Formula	Symmetry	System	Functional	Result
RbNaPtS2	Cmc21	-	r²SCAN	electron effective mass m$_e$* along the a direction 0.32 mₑ; electron effective mass along c 1.4 mₑ; m$_e$* along b 11 mₑ
Sc5Pt	C2/m	-	r²SCAN	Sc 3d partial density of states at the Fermi level per eV per Sc atom 0.75; Pt 5d partial density of states at the Fermi level per eV per Pt atom 0.15
V3Cr2Pd	P4/mmm	-	r²SCAN	average Bader volume of V 11.3 Å^3; average Bader volume of Cr 13.8 Å^3; average Bader volume of Pd 18.7 Å^3
BaCoNd$_2$S$_5$	I4/mcm, tetragonal	-	r²SCAN	T$_N$ (without 4f moments) 43 K; molecular-field ordering temperature without the contribution of the 4f moments 59 K; Weiss temperature neglecting the 4f magnetic moments -59 K; magnon bandwidth 10 meV; largest spin-wave velocity 6.6 km s⁻¹; min. magnon speed 4.8 km s⁻¹
Cs$_4$NpSc$_3$Se$_8$	R-3m, rhombohedral	237Np Mössbauer spectrum	r2SCAN+rVV10	Np isomer shift relative to NpAl$_2$ 20 mm/s
InO$_3$P	P-42$_1$c, tetragonal	-	r2SCAN+rVV10 shifted to the HSE06 gap	optical absorption edge at 1 μm⁻¹ (direct transitions only) 2.99 eV; calculated energy difference ΔE (absorption onset minus band gap) 0.09 eV; optical absorption edge at 10 μm⁻¹ (direct transitions only) 3.59 eV; 589 nm absorption coefficient due to k-conserving transitions 0.00 per μm; ideal solar conversion efficiency of a 0.5 micron thick PV cell without phonon-assisted absorption 4.4 %
BiPdSr	Pnma, orthorhombic	-	r2SCAN+rVV10	resistivity–mean free path product along the worst axis 33.7 ×10⁻¹⁶ Ω m²
Sr3YB24	Pmmm	-	r²SCAN	resistivity–mean free path product along the worst axis 163 ×10⁻¹⁶ Ω m²